Simulation summary

When Y<sub>3</sub>Co<sub>2</sub>Ga (P4/mmm) is calculated with HSE03 (remark: doubtful), the spin polarisation near the Fermi level is 5.88 %.

When MnAgZnIn (P4mm) (-0.75% uniaxial strain along [110]) is calculated with r2SCAN (remark: doubtful), the spin polarisation near the Fermi level is -36.53 %.

We ran r2SCAN on TiV<sub>3</sub>Ru<sub>4</sub> (Im-3m) and found that its spin polarisation near the Fermi level is 59.64 % and its largest spin moment on one atom is 0.963 μB.

When MnPd7 (Fm-3m) is calculated with LDA (remark: not the ground state; doubtful), the spin polarisation near the Fermi level is -5.78 %.

We ran HSE06 on Re<sub>3</sub>Se<sub>4</sub>Te<sub>2</sub> (P-3m1) (remark: doubtful) and found that its spin polarisation near the Fermi level is -13.35 % and its largest spin moment on one atom is 2.103 μB.

When Mn<sub>2</sub>CoSn (F-43m) (-2% biaxial strain in the (111) plane) is calculated with MS-PBEl (remark: doubtful: the run may have ended in a false, metastable or unconverged electronic or spin state), the spin polarisation near the Fermi level is -48.73 % and the largest spin moment on one atom is 3.656 μB.

We ran r2SCAN+D3(BJ) on BaIr (R-3m) (remark: doubtful) and found that its spin polarisation near the Fermi level is -23.21 %.

We ran rVV10 on trigonal ZrNb2ReS8 (zirconium niobium rhenium sulfide) (P3m1) and found that its spin polarisation near the Fermi level is -6.87 % and its largest spin moment on one atom is 0.326 μB.

We ran HSE06 on PdV (Pm-3m) (remark: doubtful) and found that its spin polarisation near the Fermi level is 42.52 %.

When K<sub>2</sub>TaRuO<sub>6</sub> (Fm-3m) is calculated with TM (remark: not the ground state), the spin polarisation near the Fermi level is 39.09 % and the largest spin moment on one atom is 1.329 μB.

When Mo2InGaO6 (Pm) is calculated with optPBE-vdW (remark: doubtful), the spin polarisation near the Fermi level is 59.81 %.

We ran LDA on Ni<sub>7</sub>Ag (Fm-3m) and found that its spin polarisation near the Fermi level is -75.00 % and its largest spin moment on one atom is 0.604 μB.

When CoIrNi2Cu8 (I4/mmm) is calculated with r2SCAN+rVV10 (remark: doubtful), the spin polarisation near the Fermi level is -21.09 %.

We ran rMS-RPBEl on MgNiPtZn (F-43m) (on the lattice of MgIrPtZn) and found that its spin polarisation near the Fermi level is 12.78 % and its largest spin moment on one atom is 0.370 μB.

When FeNbF<sub>6</sub> (Fm-3m) (+0.5% biaxial strain in the (001) plane) is calculated with r2SCAN, the spin polarisation near the Fermi level is -100 %.

When Au<sub>2</sub>CrO<sub>2</sub> (P-3m1) is calculated with MS-PBEl, the spin polarisation near the Fermi level is 85.28 % and the largest spin moment on one atom is 2.679 μB.

When NbMoSeTe<sub>3</sub> (P3m1) is calculated with r2SCAN+rVV10, the spin polarisation near the Fermi level is -43.56 % and the largest spin moment on one atom is 0.575 μB.

When RuCuBi<sub>2</sub>O<sub>6</sub> (R3) (at 2 GPa) is calculated with PBEsol (remark: not the ground state), the spin polarisation near the Fermi level is -5.42 %.

We ran rMS-RPBEl on AuBe5-type ZrNi<sub>5</sub> and found that its spin polarisation near the Fermi level is -45.43 % and its largest spin moment on one atom is 0.657 μB.

We ran r2SCAN on FeCo2In2Ga2 (Fmmm) (remark: doubtful) and found that its spin polarisation near the Fermi level is -45.92 % and its highest zone-centre vibration of the computed cell is 313.1 cm⁻¹.

When Y<sub>2</sub>TiNbSi<sub>2</sub> (P-4m2) is calculated with r2SCAN+D3(BJ)-ATM, the spin polarisation near the Fermi level is 40.28 % and the largest spin moment on one atom is 0.188 μB.

When VZn<sub>3</sub> (P6<sub>3</sub>/mmc) is calculated with r2SCAN (remark: doubtful), the spin polarisation near the Fermi level is 0.13 %.

We ran PBEsol on Hf<sub>3</sub>V<sub>3</sub>C<sub>5</sub>N (P4/mmm) (remark: doubtful) and found that its spin polarisation near the Fermi level is 4.31 %.

We ran LDA on FePdPt2 (P4/mmm) (+1.5% uniaxial strain along [110]) (remark: doubtful) and found that its spin polarisation near the Fermi level is -46.07 %.

We ran HSE06 on Sr<sub>2</sub>IrRuFe<sub>2</sub>Ge<sub>4</sub> (C222) (remark: doubtful: the cells may be in different spin or electronic states, so their differences needn't come from the stated change) and found that its spin polarisation near the Fermi level is 24.27 %, its largest spin moment on one atom is 3.203 μB and its energy of mixing from SrRuFeGe2 and SrIrFeGe2 in the I-4m2 structure is -10.30 meV/atom.

When cubic perovskite BaRuO<sub>3</sub> (Pm-3m) is calculated with HSE06, the spin polarisation near the Fermi level is -77.97 %.

When GdSnC (P4/nmm) (on the lattice of GdSnO) is calculated with PBEsol (remark: doubtful), the spin polarisation near the Fermi level is 6.69 %.

We ran BEEF-vdW on TiCoGe (P-62m) (+1.2% biaxial strain in the (0001) plane) and found that its spin polarisation near the Fermi level is 13.36 %, its largest spin moment on one atom is 0.465 μB, its energy relative to the unstrained cell is 1.695 meV/atom and its mean in-plane stress, positive in tension is 1.906 GPa.

When VMo<sub>2</sub>S<sub>3</sub>Se<sub>3</sub> (P3m1) is calculated with PBEsol, the spin polarisation near the Fermi level is -9.61 %.

We ran r2SCAN on CoPt<sub>8</sub> (I4/mmm) and found that its spin polarisation near the Fermi level is -16.95 % and its largest spin moment on one atom is 2.344 μB.

When Ti4MoCu3 (P4/mmm) is calculated with PBEsol, the spin polarisation near the Fermi level is -0.87 % and the largest spin moment on one atom is 0.577 μB.

When Rb<sub>2</sub>RuBr<sub>6</sub> (Fm-3m) is calculated with r2SCAN, the spin polarisation near the Fermi level is -100 % and the largest spin moment on one atom is 1.463 μB.